tetragonal Ti5TaCo4 intermetallic (P4/mmm), (110) slab, 8.3 Å film
functional: MACE-MPA-0 (machine-learned potential)
surface energy: 1.86 J/m²

orthorhombic BaCuMnSe3 (barium copper manganese selenide) (Cmcm), (110) slab, 11.4 Å film
functional: optB88-vdW
remark: doubtful: it includes the strain energy of another functional's geometry
surface energy: 0.56 J/m²

auricupride (AuCu3), (311) slab, 4.5 Å film
functional: r²SCAN+SOC
remark: doubtful: it includes the strain energy of another functional's geometry
surface energy: 1.56 J/m²

tetragonal SrAg2Zn2 intermetallic (P4/nmm), (100) slab, 6.7 Å film
functional: PET-OMat-S (machine-learned potential)
surface energy: 0.62 J/m²

orthorhombic Pd3Se (palladium selenide) (Cmcm), (110) slab, 4.5 Å film
functional: HSE06
remark: doubtful: it includes the strain energy of another functional's geometry
surface energy: 0.99 J/m²

orthorhombic IrGe (iridium germanide) (Pnma), (110) slab, 4.5 Å film
functional: HSE06
remark: doubtful: it includes the strain energy of another functional's geometry
surface energy: 1.94 J/m²

monoclinic Ca2LaSbO6 (001) surface (P21/c), 8.2 Å film
functional: MACE-MPA-0 (machine-learned potential)
remark: doubtful: the cells may differ in a second way, such as a distortion that only some of them made, so their differences needn't come from the stated change
surface energy: 1.18 J/m²

orthorhombic perovskite YGaO3 (100) surface, 5.5 Å film
functional: r2SCAN
surface energy: 1.40 J/m²

rhombohedral Y2Ni2Se (yttrium nickel selenide) (R-3m), (10-11) slab, 13.4 Å film
functional: PET-OMat-S (machine-learned potential)
surface energy: 1.17 J/m²

monoclinic InGaBP3 (010) surface (Cm), 7.3 Å film
functional: HSE06
surface energy: 0.65 J/m²

monoclinic Pb5SSe2Te2 (010) surface (C2/m), 6.6 Å film
functional: HSE06
remark: doubtful: it includes the strain energy of another functional's geometry
surface energy: 0.48 J/m²

orthorhombic Sr3InAlSi2 (strontium indium aluminum silicide) (Imm2), (010) slab, 7.2 Å film
functional: HSE12s
remark: doubtful: it includes the strain energy of another functional's geometry
surface energy: 0.84 J/m²

orthorhombic NbCuSn intermetallic (Pnma), (010) slab, 7.8 Å film
functional: BEEF-vdW
remark: doubtful: it includes the strain energy of another functional's geometry
surface energy: 1.58 J/m²

orthorhombic Pd5NiGeSi2 (010) surface (Amm2), 16.9 Å film
functional: HSE06
remark: doubtful: it includes the strain energy of another functional's geometry
surface energy: 1.47 J/m²

trigonal TiNb3C2As2 (11-20) surface (P3m1), 8.2 Å film
functional: PBEsol
surface energy: 2.59 J/m²

hexagonal Fe2Mo intermetallic (P63/mmc), (10-10) slab, 12.0 Å film
functional: PBEsol
surface energy: 3.36 J/m²